DFT results

| formula | symmetry | functional | remark | energy relative to the composition-weighted average of TiSi<sub>2</sub> and TaSi<sub>2</sub> in their Fddd forms [meV/atom] |
|---|---|---|---|---|
| TaTi<sub>3</sub>Si<sub>8</sub> | C222 | SCAN | doubtful: it includes the strain energy of another functional's geometry | -16.72 |